Task: estimate the RPBE result for P_Co at the coincidence interface of B20 CoSi(001) with O-terminated α-quartz SiO2(0001) (one solute per 1.54 nm² of interface, lattice-matched at 8:7 surface cells with a 0° twist, mismatch strain of 2.9% and 1.8% taken up by SiO2) (remark: not checked against measurements; an idealized interface, with no sites tried inside the SiO2; the partner has distorted; the host has moments that may be an artifact; the interface was relaxed in a higher electronic state; the solute relaxes over 1 Å off that site).
Answer: E_seg at the most stable segregation site, relative to a substitutional site in bulk CoSi (negative if bound) -4.54 eV

Q: What does DFT-r2SCAN give for Co substituting for Si at the coincidence interface of B20 CoSi(001) with TiN(001) (substituting on the most open Si site, one antisite atom per 0.77 nm², matched at 4:9 surface cells, rotated by 0°, TiN strained by -2.4% and -2.4%) (remark: not checked against measurements; an idealized interface, with no sites tried inside the TiN; the host has moments that may be an artifact; the interface was relaxed in a higher electronic state)?
A: The solute segregation energy, referenced to a substitutional site in bulk CoSi (negative values favour segregation) is -0.49 eV.